lead hafnium titanium oxide (Pb4Hf3TiO12) in Pm, monoclinic, gap: own, wavelength: 589, thickness: 500 by r2SCAN with independent particles and r2SCANh's gap, at long wavelengths -> long-wave refractive index by independent particles 2.32, long-wave birefringence by independent particles 0.036
V3MoO6 in R3, gap: HSE06, wavelength: 589, thickness: 50 by r2SCAN+U with independent particles and HSE06's gap, at long wavelengths -> long-wave refractive index by independent particles 2.44, long-wave birefringence by independent particles 0.027
CuPt-ordered In0.5Ga0.5P in R3m, rhombohedral, gap: HSE06, wavelength: 589, thickness: 500 by r2SCAN with independent particles and HSE06's gap, at long wavelengths -> long-wave refractive index by independent particles 3.016, long-wave birefringence by independent particles 0.015
Hg2GeO4 in Pnma, orthorhombic, gap: HSE06, wavelength: 589, thickness: 500 by r2SCAN with independent particles and HSE06's gap, at long wavelengths -> long-wave refractive index by independent particles 2.065, long-wave birefringence by independent particles 0.128